Compound; Symmetry; Case; Theory; d(C–Ta) at the defect [angstrom]; net integrated spin magnetization [μB]
monoclinic HfO2; P21/c; C_O–Ta_Hf center, charge state -2, 4-fold coordinated O site, C1 symmetry; r²SCAN; 2.021; 1